Simulation summary

At the MS2 level, an Al_Si^{0} center in trigonal La3AuAl3Si2 (P31m) (27-atom host supercell, chemical potentials taken from the elemental phases) (remark: doubtful: it includes the strain energy of another functional's geometry) shows a formation energy E_f of 0.33 eV. According to LAK, a Vac_Ti^{0} center in hexagonal Hf3Ti2Ge3 (P63/mcm) (32-atom host supercell, chemical potentials taken from the elemental phases) (remark: doubtful: it includes the strain energy of another functional's geometry) has a formation energy E_f of 2.41 eV. According to DFT-PBEsol, a neutral P-on-Cu antisite in Zr4CuP (P4/mcc) (24-atom cell, from the pure elements) has a formation energy E_f of -3.40 eV. According to DFT-r2SCAN, a Vac_O^{0} center (next to 1 Hf and 2 Sn) in tetragonal HfSn2GeO8 (P-4m2) (24-atom host supercell, chemical potentials taken from the elemental phases) has a formation energy E_f of 4.46 eV. At the r2SCAN+D4 level, a neutral Zn-on-S antisite (site 4 of 4) in Mg2Zn3S4Se (Imm2) (30-atom cell, from the pure elements) (remark: doubtful: it includes the strain energy of another functional's geometry) shows a formation energy E_f of 5.60 eV. According to DFT-PBEsol, a Vac_W^{0} center in tetragonal Be12W (I4/mmm) (52-atom cell, Be-rich growth conditions) has a formation energy E_f of 1.82 eV. According to DFT-PBEsol, a Vac_La^{0} center in tetragonal LaScPd2 (P4/mmm) (32-atom host supercell, chemical potentials taken from the elemental phases) has a formation energy E_f of 1.00 eV. At the SOGGA11 level, a neutral Zr-on-Sn antisite (site 3 of 5) in ScZr4Ni5Sn5 (R3m) (45-atom cell, from the pure elements) (remark: doubtful: it includes the strain energy of another functional's geometry) shows a formation energy E_f of 2.97 eV. According to vdW-DF-C09, a S_Mo^{0} center (site 1 of 2) in monoclinic VMo2NbS8 (Cm) (24-atom host supercell, chemical potentials taken from the elemental phases) (remark: doubtful: it includes the strain energy of another functional's geometry) has a formation energy E_f of 4.28 eV. At the DFT-HSE06 level, a Vac_P^{0} center (site 2 of 3) in monoclinic Nb4AsP3 (Pc) (32-atom host supercell, chemical potentials taken from the elemental phases) (remark: doubtful: it includes the strain energy of another functional's geometry) shows a formation energy E_f of 4.88 eV. According to MACE-MPA-0 (machine-learned potential), a neutral O interstitial in Zr5Cu3 (P4/mmm) (32-atom cell, Zr-rich) (remark: doubtful: a label or description may not fit the structure that was computed) has a formation energy E_f of -4.42 eV. At the DFT-r2SCAN level, an O_i^{0} center in monoclinic Ti5Pt4NiGe5 (Cm) (45-atom host supercell, chemical potentials taken from the elemental phases) shows a formation energy E_f of -0.55 eV.